DFT results

Q: What does DFT (r2SCAN) give for ScHfZrCu (P4mm)?
A: The quadrupole coupling size (Hf) is 296 MHz, the highest NQR line (Hf) is 63.5 MHz, the field gradient Vzz (Zr) is -3.44 ×10²¹ V/m², the field gradient's asymmetry (Zr) is 0.00, the quadrupole coupling size (Zr) is 14.6 MHz and the highest NQR line (Zr) is 4.39 MHz.